We ran HSE12 on W2Ru5Al (#38) and found that its mean atomic volume is 14 Å^3/atom.
We ran DFT (r2SCAN) on lacunar spinel Ti4GaS8 and found that its K0 is 69 GPa.
We ran DFT-LDA on ZrSn2Se6 (#163) (lattice parameters set to ZrSn2S6 values) and found that its calculated band gap is 0.0 eV.
When copper(II) tantalate (#113) is calculated with hybrid DFT (HSE06) (remark: doubtful: it includes the strain energy of another functional's geometry), the ΔEf is -2.4 eV atom⁻¹.
We ran HSE06+BSE on cubic potassium niobium oxide and found that its RI at 589 nm (incl. excitons) is 2.614. In the lab, KNbO3 (Amm2) shows a refractive index of 2.33 (at 633 nm).
When MoReSe4 (P-6m2) is calculated with rev-vdW-DF2, the ΔEf is -0.4 eV atom⁻¹.
We ran OFR2 on Mn2Cu9Sb (#123) (pressurized to 3 GPa) and found that its average DOS within approximately ±0.4 eV of the Fermi level is 0.452 states/eV per atom, its electron spin polarization in an energy window around EF is -39.03 % and its max. atomic spin moment ms is 3.794 μB.
We ran DFT (PBEsol) on Au3Mg4 (#139) and found that its mean atomic volume is 18 Å^3/atom.